When the reaction O-H* + VCp2 → O-V(C5H5)* + CpH (first ligand exchange) on OH-terminated α-cristobalite SiO2(101), 4.9 single SiOH/nm² (slab model with a 1.63 nm² lateral cell) is calculated with transition-state theory on HSE06-D3(BJ)//r²SCAN+rVV10 (remark: r2SCAN+rVV10 missed its lab check on barriers; a second program differs on some of this step's energies; the products lie above the transition state), the lg(k/s⁻¹), adsorbed state → TS, at 100 °C is -1.9, the lg(k/s⁻¹), adsorbed state → TS, at 200 °C is 1.2, the lg(k/s⁻¹), adsorbed state → TS, at 300 °C is 3.2 and the lg(k/s⁻¹), adsorbed state → TS, at 400 °C is 4.6.

When the reaction S-H* + ZnEt2 → S-ZnEt* + C2H6 (first ligand exchange) on zinc-blende ZnS(110) surface at a H2S coverage of one per top Zn, with one third of the H2S present as SH + H (slab model with a 1.22 nm² lateral cell) is calculated with transition-state theory on ωB97M-V//r²SCAN+rVV10 (remark: r2SCAN+rVV10 missed its lab check on barriers; the reference surface relaxed to a lower form), the lg(k/s⁻¹), adsorbed state → TS, at 100 °C is 6.6, the lg(k/s⁻¹), adsorbed state → TS, at 200 °C is 7.8, the lg(k/s⁻¹), adsorbed state → TS, at 300 °C is 8.5 and the lg(k/s⁻¹), adsorbed state → TS, at 400 °C is 9.1.